1. wurtzite GaN, Be-P pair (Be_Ga–P_N), charge 0, Cs symmetry, local vibrational mode: the 4th highest of 6, in a phonon gap: DFT (r2SCAN) angle of the mode eigenvector to the crystallographic c axis at the defect's beryllium atom 60 °
2. wurtzite ZnO [#186], N-S pair (N_O–S_O), charge +2, C1 symmetry, local vibrational mode: the 4th highest of 4, an asymmetric Zn-S-Zn stretch, in a phonon gap: DFT (r2SCAN) angle of the mode eigenvector to the crystallographic c axis at the defect's sulfur atom 35 °